Mn-Fe-Pt-Ni compound MnFePtNi (Pmm2, #25), -1.5% (001) biaxial strain / DFT-PBE / electronic DOS in a window of about ±0.4 eV centered on the Fermi energy 0.957 states/eV per atom / largest on-site spin moment 3.487 Bohr magnetons / strain energy E_s 5.617 meV per atom / mean in-plane stress σ_∥ (positive = tensile) -4.469 GPa